Simulation summary

monoclinic HfSe2IBr (#5)
functional: r²SCAN+D3(BJ)-ATM
mean atomic volume: 30 Å³ per atom